DFT results

Formula	Space group	Theory	Result
tetragonal InAlB2Sb4	I-42m	DFT-r2SCAN	G_VRH 41.06 GPa; Young's modulus (Voigt–Reuss–Hill average) 102.2 GPa; C11 101.6 GPa; C12 47.33 GPa; C13 45.05 GPa; C33 126.3 GPa
orthorhombic Sn2PbCdS4	Cmmm	PET-OMat-S (machine-learned potential)	G_VRH 24.14 GPa; Young's modulus (Voigt–Reuss–Hill average) 63.43 GPa; Hill-averaged Poisson ratio 0.314; longitudinal sound speed in the polycrystalline material 3.908 km/s; S-wave velocity of the polycrystalline material 2.037 km/s; Debye temperature Θ_D from the average sound velocity 233.8 K